Task: estimate the a collision-limit estimate on CCSD(T)//PBE0-D3(BJ) result for the gas-phase reaction PCl2(OEt) → PCl2 + OEt (remark: not checked against measurements).
Answer: upper bound on log10(k∞/s⁻¹) at 200 °C -20.9, upper bound on log10(k∞/s⁻¹) at 300 °C -13.8 and upper bound on log10(k∞/s⁻¹) at 400 °C -8.8

Task: estimate the a collision-limit estimate on r2SCAN-D4//PBE0-D3(BJ) result for the gas-phase reaction BH2(NHMe) → BH2 + NHMe (remark: not checked against measurements).
Answer: upper bound on log10(k∞/s⁻¹) at 200 °C -41.1, upper bound on log10(k∞/s⁻¹) at 300 °C -30.6 and upper bound on log10(k∞/s⁻¹) at 400 °C -23.2

Task: estimate the a collision-limit estimate on ωB97M-V//PBE0-D3(BJ) result for the gas-phase reaction Zn(vinyl)Cl → ZnCl + vinyl (remark: not checked against measurements).
Answer: upper bound on log10(k∞/s⁻¹) at 200 °C -19.4, upper bound on log10(k∞/s⁻¹) at 300 °C -12.8 and upper bound on log10(k∞/s⁻¹) at 400 °C -8.2

Task: estimate the a collision-limit estimate on r2SCAN-D4//PBE0-D3(BJ) result for the gas-phase reaction SbCl2(SMe) → SbCl2 + SMe (remark: not checked against measurements).
Answer: upper bound on log10(k∞/s⁻¹) at 200 °C -7.8, upper bound on log10(k∞/s⁻¹) at 300 °C -3.2 and upper bound on log10(k∞/s⁻¹) at 400 °C 0.0

Q: What does a collision-limit estimate on PBE0-D3(BJ) give for the gas-phase reaction Y(C5Me5)3 → Y(C5Me5)2 + C5Me5 (remark: not checked against measurements)?
A: The upper bound on log10(k∞/s⁻¹) at 200 °C is 1.8, the upper bound on log10(k∞/s⁻¹) at 300 °C is 5.7 and the upper bound on log10(k∞/s⁻¹) at 400 °C is 8.3.

Task: estimate the a collision-limit estimate on CCSD(T)//PBE0-D3(BJ) result for the gas-phase reaction Te(OiPr)2 → Te(OiPr) + OiPr (remark: not checked against measurements).
Answer: upper bound on log10(k∞/s⁻¹) at 200 °C -7.4, upper bound on log10(k∞/s⁻¹) at 300 °C -2.6 and upper bound on log10(k∞/s⁻¹) at 400 °C 0.8

Q: What does a collision-limit estimate on PBE0-D3(BJ) give for the gas-phase reaction SnHEt3 → SnHEt2 + Et (remark: not checked against measurements)?
A: The upper bound on log10(k∞/s⁻¹) at 200 °C is -8.5, the upper bound on log10(k∞/s⁻¹) at 300 °C is -3.5 and the upper bound on log10(k∞/s⁻¹) at 400 °C is 0.0.

Task: estimate the a collision-limit estimate on PBE0-D3(BJ) result for the gas-phase reaction AsCl2(OiPr) → AsCl2 + OiPr (remark: not checked against measurements).
Answer: upper bound on log10(k∞/s⁻¹) at 200 °C -13.5, upper bound on log10(k∞/s⁻¹) at 300 °C -7.6 and upper bound on log10(k∞/s⁻¹) at 400 °C -3.5